Calculated properties

Cd₅HgS₃Te₂Se (Cm, no. 8) by LDA (remark: doubtful: it includes the strain energy of another functional's geometry) -> formation energy referenced to the Cm phases of Cd₅HgS₃Te₃ and Cd₅HgS₃Se₃ -4.573 meV/atom